DFT results

With transition-state theory on RPBE, we obtain for Au/Ni(111) (single adatom, 1.5% biaxial tensile strain) (remark: not checked against measurements; only a scale, as the barrier is under 3 kT) a k_hop per path along the easiest direction (T = 100 °C) of 7.5e+10 s⁻¹, a k_hop per path along the easiest direction (T = 250 °C) of 1.6e+11 s⁻¹ and a k_hop per path along the easiest direction (T = 400 °C) of 2.4e+11 s⁻¹.

With transition-state theory on r²SCAN+rVV10, we obtain for a single Sn adatom on Ru(0001), with a full layer of H in fcc hollows (remark: this method missed its lab check on barriers) a k_hop per path along the easiest direction (T = 25 °C) of 17 s⁻¹, a k_hop per path along the easiest direction (T = 100 °C) of 3200 s⁻¹, a k_hop per path along the easiest direction (T = 250 °C) of 1.2e+06 s⁻¹ and a k_hop per path along the easiest direction (T = 400 °C) of 3.4e+07 s⁻¹.

Calculations on a single Ti self-adatom on Ti(0001) under 3% biaxial compression with transition-state theory on RPBE (remark: not checked against measurements; the clean slab's structure differs between functionals; the prefactor is assumed, and may be tenfold off) yield a k_hop per path along the easiest direction (T = 25 °C) of 4.4e+10 s⁻¹ and a k_hop per path along the easiest direction (T = 100 °C) of 1.5e+11 s⁻¹.

With transition-state theory on PBEsol with r²SCAN+rVV10's prefactor, we obtain for a single H adatom on bare anatase TiO2(101) (remark: the same calculation in r2SCAN+rVV10 missed its lab check on barriers) a k_hop per path along the easiest direction (T = 25 °C) of 270000 s⁻¹, a k_hop per path along the easiest direction (T = 100 °C) of 9e+06 s⁻¹, a k_hop per path along the easiest direction (T = 250 °C) of 5e+08 s⁻¹ and a k_hop per path along the easiest direction (T = 400 °C) of 4.7e+09 s⁻¹.